DFT results

SrCaMo2O8 (I-4) by revTPSS (remark: doubtful: it includes the strain energy of another functional's geometry) => ΔH_mix relative to CaMoO4 (I41/a) and SrMoO4 (I41/a) 7.265 meV/atom